First-principles data

organosilicate glass (SiCOH) with CH2 as a quarter of its bridges (modelled as Si32C16O48H32), reaction Si-C + H2 → Si-H + H-C of one molecule with one Si-C bond, at one 1.88 Å bond picked as typical, with the attacked Si bonded to 2 O and 2 C, and the leaving C to 2 H and 2 Si at angles of 107°, 108° and 118° to the bond, at the transition state / r²SCAN+rVV10 (remark: the glass is a bond-switching model; other bonds change too) / imaginary normal-mode frequency with the remainder of the glass matrix immobilized: 1217 1/cm / r(Si_attacked–C_leaving): 2.32 Å / Si–H attack distance (target atom to the attacking atom of the molecule): 1.68 Å / distance between the molecule's attacking and transferred hydrogen atoms: 1.11 Å / distance between the leaving C and the transferred H: 1.35 Å
Σ37 (610)[001] symmetric tilt grain boundary in fcc Ir / LAK + Landauer transport (remark: the same calculation in r2SCAN missed its lab check) / areal resistance: 0.505 fΩ m² / R̄: 50.2 % / Landauer G/A: 0.9954 ×10¹⁵ S/m²
α-Al₂O₃ [R3̄c, No. 167], Fe in an interstitial position (Feᵢ), charge +3, spin 1/2, about Ci symmetry, nucleus: Al with 6 O at 1.80 to 2.10 Å, 2.85 Å from the atom with the most spin, mean of 2 alike, the lower in isotropic coupling's size of 2 such / hybrid DFT (HSE06) / ²⁷Al C_Q: -2.99 MHz / EFG asymmetry parameter η: 0.53 / site spin magnetisation (Voronoi-cell integration): 0.001 electrons
wurtzite-structure Al₀.₆₇Sc₀.₃₃N containing 2.08 at.% calcium and 2.08 at.% titanium relative to total cations, stress-free, one quasi-random Al30Sc16TiCaN48 cell / DFT (PBEsol) (remark: the same calculation in r2SCAN+rVV10 missed its lab check) / kt²: 26.1 %
Ta [Im-3m], free-standing 0.57 nm diameter [111] nanowire, 4 atoms per repeat, 300 K, current along the wire / RPBE on rescaled r²SCAN geometries (remark: not checked against measurements; partly reconstructed from the ideal cut) / ballistic conductance at -0.2 eV relative to the Fermi level: 5.54 G₀ / ballistic conductance at -0.1 eV relative to the Fermi level: 4.69 G₀ / ballistic conductance at +0.1 eV relative to the Fermi level: 5.30 G₀ / ballistic conductance at +0.2 eV relative to the Fermi level: 4.76 G₀
gas-phase reaction Mo((CH3)3CN)2Cl2 → Mo((CH3)3CN)Cl2 + (CH3)3CN / rev-vdW-DF2//PBE0-D3(BJ) (remark: not checked against measurements; a species has a lower, rearranged form) / enthalpy of reaction at 298 K: 479.3 kJ/mol
bare Cu(111), HfI4 adsorbed on a full inhibitor layer of acetic acid (bound by AcOH → C2H3O2* + ½ H2; 6.7 per nm²), 1.48 nm² cell / r²SCAN+rVV10 / minimum I(molecule)–H(inhibitor) distance: 3.27 Å / Hf height of the precursor above the pristine layer's top heavy atom: 3.9 Å / total Bader charge of the adsorbed molecule: 0.01 e
aqueous cleavage of the Si-O bond of Si(OSi(OH)3)2(OH)-OSi(OH)3 (a cluster model of SiO2) by OH⁻, 3 further explicit waters, etchant at 1 mol/L, associative path / LC-ωPBE-D3(BJ)/SMD//B3LYP-D4 (remark: this method missed its lab check; in ωB97M-V/SMD it lies below a neighboring minimum, so is no barrier from that side) / Gibbs free energy of the first transition state (Si-O bond formation) relative to the separated reactants at 25 °C: 22.4 kJ/mol / relative free energy of the second transition structure (H transfer) at 25 °C, with the sum of the isolated reactants set to zero: 9.5 kJ/mol
Si [Fd3̄m, No. 227], periodically ordered alloy containing 1 Se_Si per 16 Si lattice sites, neutral Si15Se cell of symmetry F-43m, in tension along [111], other stresses relaxed / DFT (r2SCAN) (remark: not checked against measurements; the structure may change to another form before the highest stress; earlier instabilities weren't tested) / ideal tensile strength (first maximum of the true stress): 16.6 GPa / nominal tensile strain at the stress maximum: 17.5 % / relative change in ideal tensile strength (ITS) compared with the undoped material: -22.5 %
ZrO₂:Ga,Ta (3.12 and 3.12 cat%, respectively) in the monoclinic P21/c phase, stress-free, one quasi-random Zr30GaTaO64 cell / DFT (r2SCAN) (remark: not checked against measurements) / energy referenced to the polar Pca21 structure: -49.7 meV per formula unit
isolated slab with 5 metal-atom layers built from bulk ferroelectric Pca21 HfO₂ in the (110) orientation, polar axis c, bare / r²SCAN+rVV10 (remark: not checked against measurements) / ECN of cation layer 1 from the higher-vacuum-level face: 4.5 / ECN of cation layer 2 from the higher-vacuum-level face: 6.7 / ECN of cation layer 3 from the higher-vacuum-level face: 6.8 / ECN of cation layer 4 from the higher-vacuum-level face: 6.7 / ECN of cation layer 5 from the higher-vacuum-level face: 5.3
corundum-type Ga₂O₃, Al in an interstitial position (Alᵢ) / DD-RSH-CAM (remark: a further charge may be stable; a lower state may be missing; this method missed its lab check) / highest stable charge state: 3 e / lowest thermodynamically stable charge state: 0.00 e